Simulation summary

Cu in Fm$\bar{3}$m, Zn_Cu + O_i defect complex, 4.03 Å pair in a 108-site cell, 1 host atom common to both first shells, O–Cu coordination number 6
functional: RPBE on rescaled r2SCAN geometries
remark: not checked against measurements
E$_{bind}$ (> 0 attractive, < 0 repulsive): 0.010 eV

reaction Ti(N(CH3)2)(Cp)* → Ti(N(CH3)2)* + (Cp)* on N/Ti-terminated TiN(100)
functional: RPBE//rev-vdW-DF2
forward barrier E$_a$,fwd, referenced to the adsorbed reactant: 2.75 eV

isolated Cu adatom at the A-type step (square microfacet) of Pt(111)
functional: DFT (PBEsol)
remark: the same calculation in r2SCAN+rVV10 missed its lab check on barriers
E$_d$ on the upper terrace (hop mechanism): 0.195 eV
diffusion barrier for hopping along the lower step edge: 0.650 eV
step-descent barrier by hopping, from the upper step edge: 0.310 eV
additional step-edge barrier for hopping down, taken as descent saddle energy minus terrace saddle energy: 0.035 eV
step-edge exchange barrier for downward transport, referenced to the adatom at the upper edge: 0.646 eV
Ehrlich-Schwoebel (ES) barrier, exchange mechanism, as descent saddle minus terrace saddle: 0.371 eV

reactant complex of the gas-phase ligand exchange Ir(acac)(CO)2 + Al(CH3)2Cl → IrCl(CO)2 + Al(acac)(CH3)2, singlet; acac: acetylacetonate
functional: ωB97X-D3(BJ)
Ir-O internuclear distance for the bond broken in going from reactants to products: 2.07 Å
bond order (Mayer) of the Ir–O bond broken on going from reactants to products: 0.72
Al-Cl internuclear distance for the bond broken in going from reactants to products: 2.17 Å
bond order (Mayer) of the Al–Cl bond broken on going from reactants to products: 0.98
Ir–Cl distance (bond formed in the reaction): 3.54 Å
Mayer bond order for the iridium–chlorine bond established in the course of the reaction: 0.05

amorphous oxide with a metal composition of In:Ga:Zn = 4:2:3, Ga atom (bonded to 4 O; 3.88 Å from the defect) at interstitial H (charge +1; as a hydroxyl; nearest metals Zn at 2.3 Å, Zn at 2.4 Å, Zn at 2.8 Å, In at 2.9 Å and Zn at 2.9 Å)
functional: DFT (r2SCAN)
remark: such values missed their lab check; a learned potential made the glass; the sign means little, as η is near 1
⁷¹Ga quadrupole coupling C_Q (eQV_zz/h): -10.2 MHz
asymmetry parameter η of the electric field gradient tensor: 0.99

gas-phase ion-pair formation e⁻ + Ti(NMe2)2 → Ti(NMe2)⁺ + NMe2⁻ + e⁻
functional: ωB97M-V//ωB97X-D3(BJ)
remark: not checked against measurements
thermochemical threshold E$_{th}$(0 K): 8.80 eV

W(OH)Cl$_4$* → WCl$_4$* + OH* on W(110)
functional: optB88-vdW//rev-vdW-DF2
remark: the same calculation in rev-vdW-DF2 missed its lab check
forward barrier E$_a$,fwd, referenced to the adsorbed reactant: 0.15 eV

gas-phase ion-pair formation e⁻ + AlH(OSiMe3) → AlH⁺ + OSiMe3⁻ + e⁻
functional: r2SCAN-D4//ωB97X-D3(BJ)
remark: not checked against measurements
thermochemical threshold E$_{th}$(0 K): 9.67 eV

Sc impurity at the Sigma 11 (113) symmetric tilt boundary about [1$\bar{1}$0] in fcc Ir, areal solute density 1/0.86 nm⁻²
functional: DFT (r2SCAN)
remark: not checked against measurements
FS segregation energy with the solute in its most stable site on either fracture surface, substitutional site in bulk Ir as zero (negative = bound): -0.94 eV

amorphous oxide with a metal composition of In:Ga:Zn = 1:3:2, In atom (neighbours O at 2.01, 2.04, 2.06 and 2.10 Å; nearest metal Zn at 2.88 Å; 4.49 Å from the defect) at an O vacancy (charge +1; the missing O was bonded to 2 Ga and 1 Zn; nearest metals Ga at 1.7 Å, Zn at 2.9 Å, Ga at 3.0 Å, Ga at 3.1 Å and Ga at 3.3 Å)
functional: LAK on r2SCAN geometries
remark: not checked against measurements; a learned potential made the glass; the isotropic part lacks core polarization; this form is never the stable one in HSE06
isotropic hyperfine constant A$_{iso}$ of ¹¹⁵In: 219 MHz
principal ¹¹⁵In hyperfine coupling constant of least magnitude: 214 MHz
¹¹⁵In hyperfine coupling tensor principal component (intermediate in magnitude): 214 MHz
largest-magnitude eigenvalue of the In-115 hyperfine matrix: 229 MHz

gaseous CuCp(PF3), name: (cyclopentadienyl)(trifluorophosphine)copper
functional: ωB97M-V without VV10//ωB97X-D3(BJ)
permanent electric dipole moment: 0.61 D

N-doped amorphous Ga-Zn-O (one N_O, Ga:Zn = 1:5), at an O site with original bond lengths of 1.80 and 1.82 Å (Ga–O) and 1.96 Å (Zn–O)
functional: HSE06 (relaxed in HSE06)
remark: a learned potential made the glass; not checked against measurements, and a related check on crystals missed; the RPA puts such levels lower in energy; one site in one model; includes a lasting rearrangement of the glass
(−/+) thermodynamic transition level below the conduction band edge: 1.18 eV

amorphous Ta2O5 between TiN(001) electrodes with 5.2 more O per nm², Ta atom (bonded to 5 O at 1.83 to 2.18 Å; 3.3 Å into the amorphous Ta2O5 from the electrode's outer plane) in a stack
functional: DFT (r2SCAN)
remark: one small model of the interface
ground-state net Bader charge on the tantalum atom: 2.98 e
number of screening electrons drawn onto the core-hole atom in states within roughly 1 eV of the Fermi energy: 0.39

hydrogen-covered silicon (001)-2×1 surface with its in-plane lattice parameter changed by −3.0%, reaction H* + H* → H2(g) (recombinative desorption; both atoms leave one Si atom) with both atoms from the first of two neighbouring top atoms that aren't dimerised (SiH-H and SiH-H), surface cell area 2.22 nm²
functional: RPBE//r2SCAN+rVV10
remark: r2SCAN+rVV10 missed its lab check on barriers
barrier height: 1.77 eV
reverse barrier height with respect to the products in their adsorbed state: 0.54 eV
overall reaction barrier, maximum energy rise from any state to a subsequent state, including product desorption: 1.87 eV

GaN in P6$_3$mc, Zr_Ga at the (0001) I1 stacking fault, defect charge of +1
functional: PBEsol on r2SCAN geometries
remark: not checked against measurements
dopant segregation energy at the site closest to the fault plane, taken from the side of the polar fault with the lower dopant energy, negative values meaning segregation is favored: 0.040 eV
dopant segregation energy at the most favorable site near the fault, taken from the side of the polar fault with the lower dopant energy, negative values meaning segregation is favored: 0.009 eV

amorphous Si3N4 with 4.3 NH2 and 4.3 NH per nm², carrying the product of N-H* + RuCp2 → N-Ru(C5H5)* + CpH, H2 adsorbed, 1.16 nm² surface unit cell
functional: optB88-vdW//r2SCAN+rVV10
remark: not checked against measurements; one patch of a glass that a learned potential made; the reference surface relaxed to a lower form; the slab has a lower form
adsorption energy of the intact molecule, negative when bound: -0.11 eV

gas-phase reaction IrCp(CO)2 → Ir(CO)2 + Cp
functional: ωB97M-V//PBE0-D3(BJ)
remark: not checked against measurements; spin-orbit coupling is treated only roughly
enthalpy of bond dissociation at 298 K: 385.5 kJ mol⁻¹
free energy change ΔG for the reaction at 298 K, 1 bar: 330 kJ mol⁻¹
free energy change ΔG for the reaction at 500 K, 1 bar: 292 kJ mol⁻¹
free energy change ΔG for the reaction at 700 K, 1 bar: 255 kJ mol⁻¹

amorphous InGaZnO4 of low density (4.75 g/cm³), O atom (of a hydroxyl; neighbours Zn at 2.02 Å (which has 4 O), Zn at 2.16 Å (5 O), In at 2.31 Å (3 O); H at 0.966 Å; 0.97 Å from the defect) at interstitial H (charge -1; as a hydroxyl; nearest metals Zn at 2.6 Å, Zn at 2.6 Å, In at 2.7 Å, Ga at 2.8 Å and Ga at 3.1 Å)
functional: HSE06 ΔSCF on r2SCAN geometries
remark: a learned potential made the glass; metals trap two of the electrons, and in HSE06 such forms are almost never as stable as charge +1; without the cell's charged background, about 0.2 eV higher per unit of positive charge
O 1s XPS binding energy shift vs. the mean over O atoms in the defect-free film: 1.09 eV

free-standing HfO$_2$ slab (parent phase: tetragonal P42/nmc, orientation: (100), cation layers: 8), hkl relative to a 3.6 Å × 3.6 Å × 5.2 Å cell, unpassivated
functional: r2SCAN on r2SCAN+rVV10 geometries
remark: not checked against measurements; the film left that phase as it relaxed, and what it became depends on the search
slab energy in excess of the bulk crystal divided by the total area of both surfaces: 1.345 J/m^2
energy above the bulk monoclinic (P21/c) polymorph: 533.5 meV per cation
absolute electrostatic potential energy difference between the vacuum regions on either side of the slab: 0.00 eV

2H-AlN, complex formed by a vacant nitrogen site and substitutional carbon on the nitrogen site, charge +1, spin 1/2, about Cs symmetry, nucleus: Al with 3 N at 1.84 to 1.90 Å, 3.42 Å from the atom with the most spin
functional: PBEsol on HSE06 geometries
²⁷Al quadrupolar coupling constant: 20.3 MHz
N↑ − N↓ in the atom's Voronoi cell: 0.134 electrons

reaction [Si(OH)$_4$] + H$_4$SiO$_4$ ⇌ [Si(H$_3$SiO$_4$)(OH)$_3$] + H$_2$O in aqueous solution, ligand, in any protonation state: silicate
functional: LC-ωPBE-D3(BJ)/SMD//B3LYP-D4 with no outer waters
remark: not checked against measurements, and ωB97M-V/SMD's mean absolute error on binding constants is 8.1 log units
decimal logarithm of the equilibrium constant K at 25 °C: 0.9

one Mg atom on a substrate-free InSe single layer with an isolated Se vacancy in the uppermost Se plane
functional: HSE06+rVV10 on r2SCAN+rVV10 geometries
remark: the same calculation in r2SCAN+rVV10 missed its lab check
saddle-point energy for permeation relative to the free atom: -0.35 eV
energy change from an adatom on the pristine sheet to the transition state for crossing the sheet: -0.21 eV

Li on Ti's site in amorphous TiN, mean over sites
functional: DFT (r2SCAN)
remark: a learned potential made the glass
electrons lost by Li according to Bader charge analysis: 0.88 e
Bader atomic volume of Li: 3.1 Å³
on-site magnetic moment of Li: 0.0 Bohr magnetons
minimum interatomic distance to Li: 2.02 Å

WSi2 in I4/mmm, Pt migration by the interstitial mechanism
functional: PBEsol on r2SCAN geometries
remark: not checked against measurements; may not be converged with the cell's size
formation energy of the highest transition state for Pt migration, referenced to bulk Pt: 7.81 eV

gas-phase reaction Zr(NEt2)4 + H2O → Zr(NEt2)3(OH) + HNEt2
functional: ωB97M(2)//PBE0-D3(BJ)
remark: not checked against measurements
molar enthalpy of reaction, Δ_rH_m, at 298 K: -64.5 kJ mol⁻¹

gas-phase reaction IrH(PF3)4 → Ir(PF3)4 + H
functional: optB88-vdW//PBE0-D3(BJ)
remark: not checked against measurements
298 K enthalpy of reaction: 331.5 kJ mol⁻¹

cluster of 3 Au atoms on a single layer of 1T-HfS$_2$, most stable isomer not lying flat on the surface
functional: r2SCAN+rVV10
shortest Au-Au distance in the cluster: 2.58 Å
shortest distance to a surface S atom: 2.29 Å
sum of the Bader charges of the cluster atoms: 0.28 e
net Hirshfeld spin moment of the cluster: 0.0 Bohr magnetons
adhesion energy relative to the free cluster frozen in its supported geometry (positive = bound): 2.73 eV

the gas-phase reaction WOCl4(thf) → WOCl4 + THF, thf: tetrahydrofuran
functional: CCSD(T)//PBE0-D3(BJ)
enthalpy of bond dissociation at 298 K: 89.0 kJ mol⁻¹

the reaction SiHI* → SiI* + H* on Si-terminated MnP-type RhSi(011) (axes b < a < c)
functional: optB88-vdW//rev-vdW-DF2
remark: not checked against measurements
ΔE$_{rxn}$ (species adsorbed separately): 0.11 eV

decomposition CH$_3$I* → CH$_3$* + I* over Si-terminated PtSi(011), indexed with b < a < c
functional: harmonic transition-state theory on rev-vdW-DF2
remark: this method missed its lab check on barriers
log10 of the forward rate constant in s⁻¹ at 200 °C: 7.9
log10 of the forward rate constant in s⁻¹ at 300 °C: 8.6
log10 of the forward rate constant in s⁻¹ at 400 °C: 9.1
log₁₀(k_−1/s⁻¹), reverse step, per site with θ = 1 for each reacting adsorbate, T = 300 °C: -10.6
log₁₀ of the surface reaction probability per collision from the gas phase at 300 °C: -1.9

perovskite-type SrTiO$_3$ in which zirconium replaces 1 of the titanium atoms in 4 formula units, pseudomorphic (001) layer, equibiaxial strain -2%, crystal symmetry P4, pseudocubic axis convention a ≤ b
functional: PBEsol on r2SCAN+rVV10 geometries
remark: not checked against measurements; for one orientation of the dopants
average Born effective charge of Ti along the a axis: 6.94 e
bb component of the Born effective charge tensor averaged over Ti sites: 6.94 e
mean Ti Born charge Z* parallel to the c axis: 5.87 e
average Born effective charge of O along the a axis: -3.10 e
bb component of the Born effective charge tensor averaged over O sites: -3.10 e
mean O Born charge Z* parallel to the c axis: -2.88 e

conversion of CH$_3$C(O)OOH and Si(OH)$_2$(GeH$_3$)$_2$ to CH$_3$COOH and Si(OH)$_2$(GeH$_3$)(OGeH$_3$) in an aqueous medium, solutes in molecular (undissociated) form, 1 M in pure water, implicit solvation only
functional: ωB97M-V/SMD//B3LYP-D4
remark: checked against only a few measurements
Gibbs free energy of reaction at 25 °C: -473.5 kJ mol⁻¹
ΔE$_{elec}$ of reaction: -479.8 kJ mol⁻¹